Computed values

We ran r2SCAN on huntite-type NdGa3(BO3)4 and found that its effective e33 along the optimum direction is 0.99 C/m², its effective d33 along the optimum direction is 9.0 pC/N, its maximum piezoelectric strain constant in shear is 19.7 pC/N, its hydrostatic piezoelectric strain coefficient (magnitude) is 0.0 pC/N, its maximum g33 over all directions is 75.8 mV m/N and its maximum piezoelectric coupling k² for the thickness mode is 2.8 %. When B8O (space group Cm) is calculated with r2SCAN, the effective e33 along the optimum direction is 0.21 C/m², the effective d33 along the optimum direction is 0.6 pC/N, the maximum piezoelectric strain constant in shear is 1.3 pC/N, the hydrostatic piezoelectric strain coefficient (magnitude) is 0.2 pC/N, the maximum g33 over all directions is 8.7 mV m/N and the maximum piezoelectric coupling k² for the thickness mode is 0.1 %.